Calculated properties

HSE12 gives triclinic Au5Sn [P-1, no. 2] a calculated energy band gap of 0.00 eV. Experimentally, Au5Sn (R32) has a band gap of 0 eV (a metal, no gap).
HSE06 gives Sr3TiAl2O9 [P-3m1] (+1% biaxial strain in the (0001) plane, other dimensions held) a calculated energy band gap of 0.00 eV.